First-principles data

Task: estimate the HSE result for Hf-site La next to Hf-site Sn in m-hafnia (charge 0, spin 1/2, about C1 symmetry, nucleus: O with 1 O at 2.14 Å and 3 Hf at 2.16 to 2.18 Å, with the most spin).
Answer: isotropic ¹⁷O hyperfine constant A_iso -65.0 MHz, axial component of the ¹⁷O hyperfine tensor, (A∥ − A_iso)/2 -94.3 MHz, quadrupolar coupling constant χ of oxygen-17 -9.02 MHz, asymmetry parameter η 0.15, spin-up minus spin-down electron count in the atom's Voronoi cell 0.581 electrons and s contribution to the site's PAW-sphere spin magnetisation 0.012 electrons

Q: What does DD-PBE0 on HSE06 geometries give for Mn on Hf's site in HfSiO4 (I41/amd) (charge -1, spin 2, about C2v symmetry, nucleus: O with 1 Si at 1.64 Å, 1 Mn at 1.97 Å and 1 Hf at 2.28 Å, 1.97 Å from the atom with the most spin, mean of 2 alike)?
A: The isotropic ¹⁷O hyperfine constant A_iso is 4.34 MHz, the axial component of the ¹⁷O hyperfine tensor, (A∥ − A_iso)/2 is 1.29 MHz and the spin-up minus spin-down electron count in the atom's Voronoi cell is -0.009 electrons.

Q: What does r2SCAN on HSE06 geometries give for Ga-site Ti next to a Ga monovacancy in β-gallium(III) oxide (C2/m) (charge +1, spin 1/2, on the Ga site with 4 O at a mean 1.84 Å and the Ga site with 4 O at a mean 1.84 Å, about C2 symmetry, nucleus: O with 2 Ga at 1.98 to 1.99 Å, with the most spin, mean of 2 alike) (remark: the ground state is unsure; may be spin-contaminated; in a test radical the isotropic part was over 25% off the all-electron value)?
A: The isotropic ¹⁷O hyperfine constant A_iso is -101 MHz and the axial component of the ¹⁷O hyperfine tensor, (A∥ − A_iso)/2 is -133 MHz.

Task: estimate the HSE result for Al-site Ca next to a Cu interstitial defect in α-aluminum oxide (R-3c) (charge -1, spin 1/2, about C3 symmetry, nucleus: O with 3 Al at 1.78 to 1.85 Å and 1 Ca at 2.47 Å, 1.78 Å from the atom with the most spin, mean of 3 alike) (remark: this charge is never the stable one).
Answer: isotropic ¹⁷O hyperfine constant A_iso -38.0 MHz, axial component of the ¹⁷O hyperfine tensor, (A∥ − A_iso)/2 -3.38 MHz, quadrupolar coupling constant χ of oxygen-17 2.97 MHz, asymmetry parameter η 0.76, spin-up minus spin-down electron count in the atom's Voronoi cell 0.022 electrons and s contribution to the site's PAW-sphere spin magnetisation 0.004 electrons

Task: estimate the DD-PBE0 on HSE06 geometries result for Ge on Zr's site next to Ti on Zr's site in monoclinic ZrO2 (P21/c) (charge +1, spin 1/2, about C1 symmetry, nucleus: O with 1 Ti at 2.02 Å, 2 Zr at 2.23 to 2.35 Å and 1 O at 2.30 Å, with the most spin) (remark: a lower, rearranged state exists).
Answer: isotropic ¹⁷O hyperfine constant A_iso -56.3 MHz, axial component of the ¹⁷O hyperfine tensor, (A∥ − A_iso)/2 -108 MHz, quadrupolar coupling constant χ of oxygen-17 -10.5 MHz and spin-up minus spin-down electron count in the atom's Voronoi cell 0.696 electrons

Task: estimate the PBEsol on HSE06 geometries result for O-site N next to Zr-site Y in ordered Hf0.5Zr0.5O2 (Pc) (polar orthorhombic phase, Hf and Zr in alternate (001) planes, charge +1, spin 1/2, on the O site with 2 Hf and 1 Zr at a mean 2.11 Å, about C1 symmetry, nucleus: O with 2 Hf at 2.06 to 2.24 Å, 1 Zr at 2.15 Å and 1 Y at 2.34 Å, 2.77 Å from the atom with the most spin).
Answer: isotropic ¹⁷O hyperfine constant A_iso -2.70 MHz, axial component of the ¹⁷O hyperfine tensor, (A∥ − A_iso)/2 -2.49 MHz, quadrupolar coupling constant χ of oxygen-17 1.17 MHz and spin-up minus spin-down electron count in the atom's Voronoi cell 0.013 electrons

Q: What does HSE give for Sn-site Os in rutile stannic oxide (charge +3, spin 1/2, about D2h symmetry, nucleus: O with 3 Sn at 2.04 to 2.12 Å, 3.76 Å from the atom with the most spin, mean of 4 alike)?
A: The isotropic ¹⁷O hyperfine constant A_iso is -8.72 MHz, the axial component of the ¹⁷O hyperfine tensor, (A∥ − A_iso)/2 is -3.33 MHz, the quadrupolar coupling constant χ of oxygen-17 is 7.10 MHz, the asymmetry parameter η is 0.31, the spin-up minus spin-down electron count in the atom's Voronoi cell is 0.019 electrons and the s contribution to the site's PAW-sphere spin magnetisation is 0.001 electrons.

Q: What does r2SCAN on HSE06 geometries give for Mg-site Zr in magnesia (MgO) (charge +1, spin 1/2, about D4h symmetry, nucleus: O with 6 Mg at 2.07 to 2.11 Å, 4.71 Å from the atom with the most spin, mean of 8 alike) (remark: in a test radical the isotropic part was over 25% off the all-electron value)?
A: The isotropic ¹⁷O hyperfine constant A_iso is -1.33 MHz and the axial component of the ¹⁷O hyperfine tensor, (A∥ − A_iso)/2 is -0.23 MHz.

Task: estimate the r2SCAN on HSE06 geometries result for La-site Zr next to an O monovacancy in hexagonal lanthana (P-3m1) (charge 0, spin 1/2, on the O site with 4 La at a mean 2.39 Å, about Cs symmetry, nucleus: O with 1 Zr at 2.06 Å and 3 La at 2.37 to 2.46 Å, 2.06 Å from the atom with the most spin, mean of 2 alike) (remark: this charge is never the stable one; in a test radical the isotropic part was over 25% off the all-electron value).
Answer: isotropic ¹⁷O hyperfine constant A_iso -3.65 MHz and axial component of the ¹⁷O hyperfine tensor, (A∥ − A_iso)/2 -3.99 MHz

Q: What does r2SCAN on HSE06 geometries give for Y-site Al next to an O monovacancy in cubic yttria (Ia-3) (charge -1, spin 1/2, on the Y site with 6 O at a mean 2.28 Å, about C1 symmetry, nucleus: O with 4 Y at 2.25 to 2.31 Å, 4.16 Å from the atom with the most spin) (remark: in a test radical the isotropic part was over 25% off the all-electron value)?
A: The isotropic ¹⁷O hyperfine constant A_iso is -8.70 MHz and the axial component of the ¹⁷O hyperfine tensor, (A∥ − A_iso)/2 is -1.89 MHz.

Q: What does DD-PBE0 on HSE06 geometries give for Si-site vanadium in sinoite (disilicon dinitride oxide) (charge -2, spin 3/2, about C1 symmetry, nucleus: O with 1 Si at 1.57 Å and 1 V at 1.92 Å, 1.92 Å from the atom with the most spin)?
A: The isotropic ¹⁷O hyperfine constant A_iso is 3.23 MHz, the axial component of the ¹⁷O hyperfine tensor, (A∥ − A_iso)/2 is -1.22 MHz, the quadrupolar coupling constant χ of oxygen-17 is -2.69 MHz and the spin-up minus spin-down electron count in the atom's Voronoi cell is 0.054 electrons.

Task: estimate the r2SCAN on HSE06 geometries result for Si-site Mg next to a Cu interstitial defect in alpha-quartz silicon dioxide (charge +2, spin 3/2, about C1 symmetry, nucleus: O with 2 Si at 1.60 to 1.63 Å, 5.28 Å from the atom with the most spin) (remark: in a test radical the isotropic part was over 25% off the all-electron value).
Answer: isotropic ¹⁷O hyperfine constant A_iso -5.37 MHz and axial component of the ¹⁷O hyperfine tensor, (A∥ − A_iso)/2 -6.84 MHz

Q: What does DD-PBE0 on HSE06 geometries give for Bi on Zn's site in wurtzite ZnO (P63mc) (charge +2, spin 1/2, about C3v symmetry, nucleus: O with 4 Zn at 1.98 to 2.07 Å, 3.16 Å from the atom with the most spin)?
A: The isotropic ¹⁷O hyperfine constant A_iso is -2.92 MHz, the axial component of the ¹⁷O hyperfine tensor, (A∥ − A_iso)/2 is -2.27 MHz, the quadrupolar coupling constant χ of oxygen-17 is 0.21 MHz and the spin-up minus spin-down electron count in the atom's Voronoi cell is 0.011 electrons.

Q: What does HSE give for Ge-site As next to a Ge monovacancy in rutile germania (P42/mnm) (charge -2, spin 1/2, about C1 symmetry, nucleus: O with 3 Ge at 1.87 to 1.91 Å, 2.67 Å from the atom with the most spin)?
A: The isotropic ¹⁷O hyperfine constant A_iso is -3.40 MHz, the axial component of the ¹⁷O hyperfine tensor, (A∥ − A_iso)/2 is -3.35 MHz, the quadrupolar coupling constant χ of oxygen-17 is 7.65 MHz, the asymmetry parameter η is 0.13, the spin-up minus spin-down electron count in the atom's Voronoi cell is 0.016 electrons and the s contribution to the site's PAW-sphere spin magnetisation is 0.001 electrons.

Q: What does r2SCAN on HSE06 geometries give for In-site Mo next to In-site Si in bixbyite indium(III) oxide (charge +2, spin 1, on the In site with 6 O at a mean 2.19 Å and the In site with 6 O at a mean 2.19 Å, about C1 symmetry, nucleus: O with 1 Mo at 1.92 Å and 2 In at 2.14 to 2.17 Å, 1.92 Å from the atom with the most spin) (remark: in a test radical the isotropic part was over 25% off the all-electron value)?
A: The isotropic ¹⁷O hyperfine constant A_iso is -3.56 MHz and the axial component of the ¹⁷O hyperfine tensor, (A∥ − A_iso)/2 is -4.49 MHz.

Q: What does PBEsol on HSE06 geometries give for Os on Ga's site in InGaZnO4 (P2/m) (Ga and Zn ordered in rows, charge 0, spin 3/2, about Cs symmetry, nucleus: O with 2 Zn at 1.96 Å, 1 Ga at 2.00 Å and 1 Os at 2.22 Å, 2.22 Å from the atom with the most spin)?
A: The isotropic ¹⁷O hyperfine constant A_iso is -36.4 MHz, the axial component of the ¹⁷O hyperfine tensor, (A∥ − A_iso)/2 is -4.41 MHz, the quadrupolar coupling constant χ of oxygen-17 is -1.68 MHz and the spin-up minus spin-down electron count in the atom's Voronoi cell is 0.181 electrons.

Q: What does PBEsol on HSE06 geometries give for Ti-site vanadium in tetragonal STO (charge 0, spin 1/2, about C1 symmetry, nucleus: O with 2 Ti at 1.90 to 2.00 Å and 2 Sr at 2.69 to 2.72 Å, 4.29 Å from the atom with the most spin, mean of 2 alike) (remark: some of the distortion may be the host's own)?
A: The isotropic ¹⁷O hyperfine constant A_iso is 0.28 MHz, the axial component of the ¹⁷O hyperfine tensor, (A∥ − A_iso)/2 is -0.68 MHz, the quadrupolar coupling constant χ of oxygen-17 is -0.60 MHz and the spin-up minus spin-down electron count in the atom's Voronoi cell is 0.005 electrons.

Task: estimate the PBEsol on HSE06 geometries result for Ti-site Pd in rutile titania (P42/mnm) (charge +2, spin 1, about Cs symmetry, nucleus: O with 1 Pd at 1.94 Å and 2 Ti at 2.14 to 2.18 Å, with the most spin, mean of 2 alike) (remark: a lower, rearranged state exists).
Answer: isotropic ¹⁷O hyperfine constant A_iso -9.32 MHz, axial component of the ¹⁷O hyperfine tensor, (A∥ − A_iso)/2 -35.9 MHz, quadrupolar coupling constant χ of oxygen-17 -2.71 MHz and spin-up minus spin-down electron count in the atom's Voronoi cell 0.487 electrons

Task: estimate the PBEsol on HSE06 geometries result for C-site O next to Si-site Ti in 4H-silicon carbide (4H polytype, charge +1, spin 1/2, on the hexagonal site of C and the quasi-cubic site of Si, about Cs symmetry, nucleus: O with 3 Si at 1.90 to 1.92 Å and 1 Ti at 2.13 Å, part of the defect, 2.13 Å from the atom with the most spin).
Answer: isotropic ¹⁷O hyperfine constant A_iso -10.9 MHz, axial component of the ¹⁷O hyperfine tensor, (A∥ − A_iso)/2 -3.10 MHz, quadrupolar coupling constant χ of oxygen-17 3.72 MHz and spin-up minus spin-down electron count in the atom's Voronoi cell 0.041 electrons